CdS:In (wurtzite, P6₃mc) with In replacing 1.39% of the Cd atoms (2.8×10²⁰ cm⁻³), periodic array of neutral dopants, at the undoped r2SCAN+rVV10 lattice, no spin-orbit coupling | LAK on r2SCAN geometries (remark: the same calculation in HSE06 missed its lab check) | Fermi level position with respect to the valence band edge (E<sub>F</sub> − E<sub>v</sub>): 2.577 eV | increase in the optical gap ΔE<sub>g</sub>,opt: 0.664 eV | optical (conductivity) effective mass of electrons: 0.325 m0 | intraband plasma frequency: 1.08 eV
Ga_Zn-doped MgZnO<sub>2</sub> (Pmc21) at 12.5% site fraction, 2.6×10²¹ Ga/cm³, ordered alloy, periodic array of neutral dopants, at the undoped r2SCAN lattice, no spin-orbit coupling | TASK on r2SCAN geometries (remark: the same calculation in HSE06 missed its lab check) | Fermi level position with respect to the valence band edge (E<sub>F</sub> − E<sub>v</sub>): 5.036 eV | increase in the optical gap ΔE<sub>g</sub>,opt: 1.284 eV | optical (conductivity) effective mass of electrons: 0.600 m0 | intraband plasma frequency: 2.47 eV
GaP:Sn (F-43m, [Sn] = 1.5×10²¹ cm⁻³, 6.25% of the Ga sublattice), periodic array of neutral dopants, at the undoped r2SCAN lattice, no spin-orbit coupling | r²SCAN (remark: the same calculation in HSE06 missed its lab check; the sampled k-points may miss some valleys) | Fermi level position with respect to the valence band edge (E<sub>F</sub> − E<sub>v</sub>): 2.073 eV | optical (conductivity) effective mass of electrons: 0.408 m0 | intraband plasma frequency: 2.28 eV
InGaZnO4 (R3m) with Hf on 4% of the In sites (4.9×10²⁰ cm⁻³), crystal with Ga and Zn in separate layers, periodic array of neutral dopants, at the undoped r2SCAN lattice, site symmetry 3m, no spin-orbit coupling | LAK on r2SCAN geometries (remark: the same calculation in HSE06 missed its lab check; another form is close in energy, and other methods may prefer it) | Fermi level position with respect to the valence band edge (E<sub>F</sub> − E<sub>v</sub>): 2.748 eV | increase in the optical gap ΔE<sub>g</sub>,opt: 0.772 eV | optical (conductivity) effective mass of electrons: 0.364 m0 | intraband plasma frequency: 1.36 eV
InGaZnO4 (R3m) with W on 6.25% of the Ga sites (7.7×10²⁰ cm⁻³), crystal with Ga and Zn in separate layers, periodic array of neutral dopants, at the undoped r2SCAN lattice, site symmetry 3m, no spin-orbit coupling | LAK on r2SCAN geometries (remark: the same calculation in HSE06 missed its lab check; another form is close in energy, and other methods may prefer it) | Fermi level position with respect to the valence band edge (E<sub>F</sub> − E<sub>v</sub>): 2.971 eV | increase in the optical gap ΔE<sub>g</sub>,opt: 0.997 eV | optical (conductivity) effective mass of electrons: 0.401 m0 | intraband plasma frequency: 1.62 eV
BP (F-43m) with Ge on 6.25% of the B sites (2.7×10²¹ cm⁻³), periodic array of neutral dopants, at the undoped r2SCAN lattice, no spin-orbit coupling | HSE06 on r2SCAN geometries (remark: this method missed its lab check; the Fermi level is uncertain) | Fermi level position with respect to the valence band edge (E<sub>F</sub> − E<sub>v</sub>): 2.214 eV
I-doped wurtzite CdS (P6₃mc) with 6.25% of the S sites replaced by I (1.2×10²¹ cm⁻³), periodic array of neutral dopants, at the undoped r2SCAN+rVV10 lattice, no spin-orbit coupling | LAK on r2SCAN geometries (remark: the same calculation in HSE06 missed its lab check) | Fermi level position with respect to the valence band edge (E<sub>F</sub> − E<sub>v</sub>): 3.242 eV | increase in the optical gap ΔE<sub>g</sub>,opt: 1.475 eV | optical (conductivity) effective mass of electrons: 0.522 m0 | intraband plasma frequency: 1.82 eV
ZnO (P63mc) with V on 1.39% of the Zn sites (5.9×10²⁰ cm⁻³), periodic array of neutral dopants, at the undoped r2SCAN lattice, no spin-orbit coupling | LAK on r2SCAN geometries (remark: the same calculation in HSE06 missed its lab check) | Fermi level position with respect to the valence band edge (E<sub>F</sub> − E<sub>v</sub>): 2.309 eV | increase in the optical gap ΔE<sub>g</sub>,opt: 0.933 eV | optical (conductivity) effective mass of electrons: 0.404 m0 | intraband plasma frequency: 1.42 eV
Nb_Zn-doped MgZnO<sub>2</sub> (Pmc21) at 6.25% site fraction, 1.3×10²¹ Nb/cm³, ordered alloy, periodic array of neutral dopants, at the undoped r2SCAN lattice, no spin-orbit coupling | LAK on r2SCAN geometries (remark: the same calculation in HSE06 missed its lab check) | Fermi level position with respect to the valence band edge (E<sub>F</sub> − E<sub>v</sub>): 3.929 eV | increase in the optical gap ΔE<sub>g</sub>,opt: 1.085 eV | optical (conductivity) effective mass of electrons: 0.523 m0 | intraband plasma frequency: 1.87 eV
cubic SrTiO3 (Pm-3m) with Nb on 12.5% of the Ti sites (2.1×10²¹ cm⁻³), periodic array of neutral dopants, at the undoped r2SCAN lattice, no spin-orbit coupling | LAK on r2SCAN geometries (remark: the same calculation in HSE06 missed its lab check; forms that distort the whole host were lower) | Fermi level position with respect to the valence band edge (E<sub>F</sub> − E<sub>v</sub>): 2.888 eV | optical (conductivity) effective mass of electrons: 0.776 m0 | intraband plasma frequency: 1.93 eV
wurtzite CdSe (P63mc) with Br on 6.25% of the Se sites (1.1×10²¹ cm⁻³), periodic array of neutral dopants, at the undoped r2SCAN+rVV10 lattice, no spin-orbit coupling | HSE06 on r2SCAN geometries (remark: this method missed its lab check) | Fermi level position with respect to the valence band edge (E<sub>F</sub> − E<sub>v</sub>): 2.966 eV | increase in the optical gap ΔE<sub>g</sub>,opt: 1.472 eV | optical (conductivity) effective mass of electrons: 0.439 m0 | intraband plasma frequency: 1.86 eV
Zr-doped In<sub>2</sub>O<sub>3</sub> (Ia-3, 4.8×10²⁰ cm⁻³, 1.56% of In sites substituted), periodic array of neutral dopants, site beside 6 O, at the undoped r2SCAN lattice, site symmetry 2, no spin-orbit coupling | LAK on r2SCAN geometries (remark: the same calculation in HSE06 missed its lab check; another form is close in energy, and other methods may prefer it) | Fermi level position with respect to the valence band edge (E<sub>F</sub> − E<sub>v</sub>): 2.761 eV | increase in the optical gap ΔE<sub>g</sub>,opt: 0.852 eV | optical (conductivity) effective mass of electrons: 0.340 m0 | intraband plasma frequency: 1.39 eV
Zn<sub>2</sub>SnO<sub>4</sub> (P<sub>4122</sub>) with 25% of the Sn sites occupied by Sb (3.1×10²¹ cm⁻³), periodic array of neutral dopants, at the undoped r2SCAN lattice, no spin-orbit coupling | TASK on r2SCAN geometries (remark: the same calculation in HSE06 missed its lab check) | Fermi level position with respect to the valence band edge (E<sub>F</sub> − E<sub>v</sub>): 4.155 eV | increase in the optical gap ΔE<sub>g</sub>,opt: 1.260 eV | optical (conductivity) effective mass of electrons: 0.673 m0 | intraband plasma frequency: 2.51 eV
tantalum-doped c-SrTiO<sub>3</sub> (Pm-3m) (Ta on 6.25% of Ti sites, 1.0×10²¹ Ta atoms per cm³), periodic array of neutral dopants, at the undoped r2SCAN lattice, no spin-orbit coupling | HSE06 on r2SCAN geometries (remark: this method missed its lab check; forms that distort the whole host were lower) | Fermi level position with respect to the valence band edge (E<sub>F</sub> − E<sub>v</sub>): 3.578 eV | optical (conductivity) effective mass of electrons: 0.669 m0 | intraband plasma frequency: 1.47 eV
orthorhombic MgZnO<sub>2</sub> (Pmc2₁) doped with Cl at 1.56% of the O sites, i.e. 6.6×10²⁰ Cl per cm³, ordered alloy, periodic array of neutral dopants, site beside 2 Mg and 2 Zn, at the undoped r2SCAN lattice, site symmetry m, no spin-orbit coupling | r²SCAN (remark: the same calculation in HSE06 missed its lab check; another form is close in energy, and other methods may prefer it) | Fermi level position with respect to the valence band edge (E<sub>F</sub> − E<sub>v</sub>): 3.426 eV | increase in the optical gap ΔE<sub>g</sub>,opt: 0.775 eV | optical (conductivity) effective mass of electrons: 0.442 m0 | intraband plasma frequency: 1.44 eV
R3m InGaZnO<sub>4</sub> with Hf substituted for 4% of the Zn atoms (4.9×10²⁰ cm⁻³), crystal with Ga and Zn in separate layers, periodic array of neutral dopants, at the undoped r2SCAN lattice, no spin-orbit coupling | TASK on r2SCAN geometries (remark: the same calculation in HSE06 missed its lab check) | Fermi level position with respect to the valence band edge (E<sub>F</sub> − E<sub>v</sub>): 3.678 eV | increase in the optical gap ΔE<sub>g</sub>,opt: 1.016 eV | optical (conductivity) effective mass of electrons: 0.418 m0 | intraband plasma frequency: 1.80 eV